r2SCAN gives InZn2Ti (P4/mmm, no. 123) a volume-normalised absorption cross-section of a small spherical particle in water over 400–700 nm of 14 μm²/μm³ and a volume-normalised absorption cross-section of a small spherical particle in water over 700–1350 nm of 6.1 μm²/μm³.